Simulation summary

Experimentally, Ga2O3 (R-3c) has a band gap of 5.1 eV (α, corundum). alpha-Ga$_{2}$O$_{3}$ was studied in DFT-r2SCAN, where its calculated electronic band gap equals 3.47 eV.
Within mBJ, a Te dopant on an I site (next to 6 Na) in ordered K$_{0.25}$Na$_{0.75}$I (space group Pm$\bar{3}$m, No. 221) (1 in every 16 substituted) is found to have a total spin moment per cell of 1 μ_B and a largest atomic spin magnetic moment of 0.465 μ_B.
Within PBE+D3(BJ), ordered MgBr$_{0.5}$Cl$_{1.5}$ (space group Cm, No. 8) is found to have a relative permittivity ε$_{r}$ (electronic contribution, averaged over directions) of 3.005 and a long-wavelength refractive index n$_{∞}$ averaged over polarisation directions of 1.734.
a (100)-oriented HfWO$_{4}$ surface (space group Cmmm, No. 65) (10.1 Å slab) was studied in DFT-PBEsol, where its workfunction equals 4.82 eV.
The (010) surface of HfTiO4 (space group Pc) (10.0 Å film) was studied in DFT-PBEsol (remark: doubtful: it includes the strain energy of another functional's geometry), where its E$_{surf}$ equals 1.60 J/m².
Within PET-OMat-S (machine-learned potential), a (001) slab of rammelsbergite (NiAs$_{2}$) (space group Pnnm, No. 58) (7.1 Å slab) is found to have an E$_{surf}$ of 0.96 J/m².
Within WC, Pt$_{3}$ZnO$_{6}$ (space group Cmmm, No. 65) (remark: doubtful: it includes the strain energy of another functional's geometry) is found to have an E$_{form}$ of -0.91 eV/atom.
a (10$\bar{1}$1)-oriented trigonal Te surface (11.6 Å slab) was studied in PET-MAD-S 1.6 (machine-learned potential), where its E$_{surf}$ equals 0.33 J/m².
A neutral Al vacancy (site 1 of 2) in Ga2AlSb3 (space group P3m1) (36-atom cell, from the pure elements) was studied in DFT-PBE (remark: doubtful: it includes the strain energy of another functional's geometry), where its energy of formation equals 1.74 eV.
a (010)-oriented PdNiGeSi surface (space group Pmn2$_{1}$, No. 31) (17.2 Å slab) was studied in DFT-PBE, where its density of states N(E) averaged over approximately E$_{F}$ ± 0.2 eV equals 0.426 states/eV per atom.
A neutral Mo-site vacancy in W$_{2}$MoN$_{3}$ (space group P$\bar{6}$m2, No. 187) (24-site supercell) was studied in DFT-PBE, where its density of states N(E) averaged over approximately E$_{F}$ ± 0.4 eV equals 0.453 states/eV per atom.
Within MACE-MPA-0 (machine-learned potential), HfTiN2 (space group P-6m2) is found to have an arithmetic mean of the Voigt and Reuss shear moduli of 159.8 GPa, a Hill Young's modulus E$_{H}$ of 398.3 GPa, an elastic stiffness constant C$_{11}$ of 503.2 GPa, an elastic stiffness constant C$_{12}$ of 156.6 GPa, an elastic stiffness constant C$_{13}$ of 118.5 GPa and an elastic stiffness constant C$_{33}$ of 559.2 GPa.
An atomically thin sheet of ordered In$_{0.5}$Ga$_{0.5}$S$_{0.5}$Se$_{0.5}$ (space group P3m1, No. 156) (number of layers: 2) was studied in PBE+D3(BJ), where its cleavage energy E$_{cl}$ equals 0.29 J/m².
a (11$\bar{2}$0)-oriented LaScH$_{4}$ surface (space group R$\bar{3}$m, No. 166) (7.3 Å slab) was studied in DFT-PBE, where its density of states N(E) averaged over approximately E$_{F}$ ± 0.2 eV equals 0.336 states/eV per atom.
A neutral Cd vacancy in MgCdTe2 (space group P3m1) (36-atom cell, from the pure elements) was studied in MACE-MPA-0 (machine-learned potential), where its energy of formation equals 1.48 eV.
Within DFT-PBEsol, the (100) surface of AgO4I (space group I-42m) (13.0 Å film) is found to have a CBM depth below vacuum of 6.61 eV.